First-principles data

* the gas-phase reaction Hf(NEtMe)4 + H2S → Hf(NEtMe)3(SH) + HNEtMe: transition-state theory on PBE0-D3(BJ) (remark: not checked against measurements; the barrier from the reactants' complex may be much higher) log10(k_obs/s⁻¹) under pseudo-first-order conditions, 100 Pa co-reactant, 200 °C 2.4, log10(k_obs/s⁻¹) under pseudo-first-order conditions, 100 Pa co-reactant, 300 °C 2.2, log10(k_obs/s⁻¹) under pseudo-first-order conditions, 100 Pa co-reactant, 400 °C 2.2
* gas-phase reaction RhCp(chd) + NH3 → Rh(NH2)(chd) + CpH, chd: 1,3-cyclohexadiene: transition-state theory on r²SCAN-D4//ωB97M-V (remark: not checked against measurements; the saddle lies below the separated products; the barrier from the reactants' complex may be much higher) log10(k_obs/s⁻¹) under pseudo-first-order conditions, 100 Pa co-reactant, 200 °C -12.8, log10(k_obs/s⁻¹) under pseudo-first-order conditions, 100 Pa co-reactant, 300 °C -10.2, log10(k_obs/s⁻¹) under pseudo-first-order conditions, 100 Pa co-reactant, 400 °C -8.3